DFT results

H-terminated Ge(111) (one H per top Ge atom) with 4.8 H per nm² additionally adsorbed, reaction H(g) → H(surface), 1.25 nm² surface cell
functional: rev-vdW-DF2//r2SCAN+rVV10
remark: r2SCAN+rVV10 missed its lab check on metals; a rebuilt layer, which a real surface needn't reach
coverage-averaged reaction energy, 0 → this coverage: -2.18 eV

initially bare GaN(10-10), after replacing 4.1 N per nm² by 3 F each, reaction N(surface) + 3/2 F2(g) → 3 F(surface) + 1/2 N2(g), 0.99 nm² surface cell
functional: r2SCAN+rVV10
remark: not checked against measurements
coverage-averaged reaction energy, 0 → this coverage: -11.11 eV

Cl-covered Si(111) at 10.4 Cl atoms/nm², starting from the clean (2×2) reconstruction with adatoms and rest atoms, reaction HCl(g) → Cl(surface) + 1/2 H2(g), 1.53 nm² surface cell
functional: HSE06//r2SCAN+rVV10
remark: r2SCAN+rVV10 missed its lab check on metals; a rebuilt layer, which a real surface needn't reach
coverage-averaged reaction energy, 0 → this coverage: -1.34 eV

4H-SiC(11-20), clean before adsorbing 18.6 F nm⁻², reaction 1/2 F2(g) → F(surface), 1.07 nm² surface cell
functional: HSE06//r2SCAN+rVV10
remark: r2SCAN+rVV10 missed its lab check on metals; a rebuilt layer, which a real surface needn't reach
coverage-averaged reaction energy, 0 → this coverage: -4.09 eV
interval-averaged reaction energy (coverage from 14.9/nm² to the current coverage): -3.33 eV

H-terminated Si0.5Ge0.5(100)-(2×1) (one H per dimer atom) after adsorption of 6.5 O atoms/nm², reaction H2O(g) → O(surface) + H2(g), 1.23 nm² surface cell
functional: rev-vdW-DF2//r2SCAN+rVV10
remark: r2SCAN+rVV10 missed its lab check on metals; a rebuilt layer, which a real surface needn't reach; one random arrangement of the alloy
coverage-averaged reaction energy, 0 → this coverage: -1.36 eV

initially clean GaAs(110) with 8.9 adsorbed HCl molecules per nm², reaction HCl(g) → HCl(surface, split or whole), 1.35 nm² surface cell
functional: HSE06//r2SCAN+rVV10
remark: r2SCAN+rVV10 missed its lab check on metals; a rebuilt layer, which a real surface needn't reach
coverage-averaged reaction energy, 0 → this coverage: -0.71 eV
interval-averaged reaction energy (coverage from 6.7/nm² to the current coverage): -0.32 eV

Au(100) slab, initially bare, with F surface coverage of 11.9 atoms per square nanometre, reaction HF(g) → F(surface) + 1/2 H2(g), 1.34 nm² surface cell
functional: RPBE//r2SCAN+rVV10
remark: r2SCAN+rVV10 missed its lab check; a rebuilt layer, which a real surface needn't reach
coverage-averaged reaction energy, 0 → this coverage: 1.29 eV

Ru(10-10) slab, initially bare, with Cl surface coverage of 17.4 atoms per square nanometre, reaction HCl(g) → Cl(surface) + 1/2 H2(g), 0.92 nm² surface cell
functional: RPBE//r2SCAN+rVV10
remark: r2SCAN+rVV10 missed its lab check; a rebuilt layer, which a real surface needn't reach; its electronic state is in doubt; r2SCAN+rVV10's magnetism here may be an artefact
coverage-averaged reaction energy, 0 → this coverage: -0.08 eV

initially bare cubic TaN(100) after substitution of 10.4 N per nm², each by 2 O, reaction N(surface) + 2 H2O(g) → 2 O(surface) + NH3(g) + 1/2 H2(g), 0.77 nm² surface cell
functional: r2SCAN+rVV10
remark: not checked against measurements; a rebuilt layer, which a real surface needn't reach; r2SCAN+rVV10's magnetism here may be an artefact; the slab may be too thin; the starting surface has a lower form
coverage-averaged reaction energy, 0 → this coverage: -2.75 eV
interval-averaged reaction energy (coverage from 7.8/nm² to the current coverage): -2.25 eV

originally adsorbate-free NiSi(010) (space group setting Pnma, shortest cell edge b) after an uptake of 14.2 O atoms/nm², reaction O(g) → O(surface), 1.13 nm² surface cell
functional: rev-vdW-DF2//r2SCAN+rVV10
remark: not checked against measurements; a rebuilt layer, which a real surface needn't reach; the starting surface has a lower form
coverage-averaged reaction energy, 0 → this coverage: -6.99 eV

initially bare α-Al2O3(0001), after replacing 10.2 O per nm² by S, reaction O(surface) + 1/2 S2(g) → S(surface) + 1/2 O2(g), 1.37 nm² surface cell
functional: rev-vdW-DF2//r2SCAN+rVV10
remark: not checked against measurements; a rebuilt layer, which a real surface needn't reach
coverage-averaged reaction energy, 0 → this coverage: 2.38 eV

fluorinated MgO(111) with 13.1 bridging fluorine atoms per nm², after uptake of 1.1 HF per nm², reaction HF(g) → HF(surface, split or whole), 0.92 nm² surface cell
functional: HSE06//r2SCAN+rVV10
remark: not checked against measurements
coverage-averaged reaction energy, 0 → this coverage: -0.08 eV